Calculated properties

Q: What does HSE06 ΔSCF on r²SCAN geometries give for Ca on Ga's site next to a vacancy of O in β-Ga2O3 (C2/m) (charge -1, on the O site with 3 Ga at 1.84 to 1.94 Å and the Ga site with 6 O at 1.94 to 2.07 Å, atom: Ga with 3 O at 1.87 to 1.91 Å and 1 Ga at 2.53 Å, 1.6 Å from the defect) (remark: such values missed their lab check, which had only other elements)?
A: The core-level Ga 2p binding-energy shift (relative to the same site in the perfect crystal) is -0.60 eV and the core-level Ga 2p binding-energy shift (relative to the mean over Ga's sites in the perfect crystal) is -0.55 eV.

Q: What does DD-PBE0 on HSE06 geometries give for a nickel interstitial in α-Al₂O₃ (R3̄c, #167) (charge +2, spin 1, about S6 symmetry, nucleus: Ni with 6 O at 1.97 Å and 2 Al at 2.24 Å, part of the defect and with the most spin) (remark: transition-metal guests' couplings missed their lab check; much of the isotropic part may be the PAW potential's error; the orbital term is left out, and may be large)?
A: The isotropic ⁶¹Ni hyperfine coupling a is 78.6 MHz.

Task: estimate the DD-r²SCAN result for Ge on Si's site next to Hf on Si's site in beta-Si3N4 (P63/m) (net spin 0 μB at charge 0 and 1 μB at charge -1) (remark: one charge is never the lowest (negative U); the pair isn't bound at some charges; such values missed their lab check).
Answer: vertical emission energy if radiative (electron capture at charge 0) 0.76 eV, vertical photoionization energy (electron release from charge -1) 2.88 eV, vertical emission energy if radiative (hole capture at charge -1) 4.07 eV and vertical photoionization energy (hole release from charge 0) 6.19 eV

Task: estimate the B3LYP-D4/C-PCM result for the aqueous cleavage of the Si-O bond of Si(OSiH3)(OH)2-OSiH3 (a cluster model of SiO2) by H3PO4 (2 further explicit waters, etchant at 1 mol/L, associative path) (remark: this method missed its lab check).
Answer: Gibbs energy rise at 25 °C (between the two points that set ωB97M-V's barrier) 67.3 kJ/mol

Task: estimate the HSE06 hybrid DFT result for the vacancy-magnesium pair (V_O–Mg_Si) in quartz (SiO₂) (P3₂21, #154) (net spin moment: 1 μB for charge -1, 0 μB for charge -2, metastable defect configuration for charge -2) (remark: such barriers missed their lab check, and real ones can be far lower).
Answer: classical capture barrier from the configuration-coordinate curves (electron capture at charge -1) 0.05 eV, Marcus capture barrier (electron capture at charge -1) 0.08 eV and Marcus capture barrier (hole capture at charge -2) 1.73 eV

Task: estimate the transition-state theory on RPBE//r²SCAN+rVV10 result for the reaction Ge-H* + TiCl4 → Ge-Cl* + TiHCl3 (ligand's swap with surface hydrogen) on Ge(100)-(2×1):H, one H per surface dimer atom (surface cell area 1.28 nm²) (remark: not checked against measurements).
Answer: log10 of the rate of crossing the barrier in s⁻¹ (from the gas at 1 Torr, per free site, 100 °C) -19.3, log10 of the rate of crossing the barrier in s⁻¹ (from the gas at 1 Torr, per free site, 200 °C) -15.0, log10 of the rate of crossing the barrier in s⁻¹ (from the gas at 1 Torr, per free site, 300 °C) -12.1 and log10 of the rate of crossing the barrier in s⁻¹ (from the gas at 1 Torr, per free site, 400 °C) -10.1

Q: What does RPBE on rescaled r²SCAN geometries give for an unsupported (0001) film with a thickness of 4.02 nm, made of hexagonal Re (P6₃/mmc, #194) (18-atomic-layer-thick film) (remark: a lower magnetic state may have been missed)?
A: The density of states at the Fermi level is 0.719 states/(eV atom).

Task: estimate the RPBE//rev-vdW-DF2 result for the elementary step Mo(C₆H₆)(CO)₃* → Mo(CO)₃* + C₆H₆* over Mo(110) in the presence of 9.1 preadsorbed CO species per nm² (1.75 nm² surface supercell) (remark: only an estimate, as no saddle converged).
Answer: activation barrier from the adsorbed reactant 6.12 eV and energy of the transition state relative to the gas-phase reactant 5.04 eV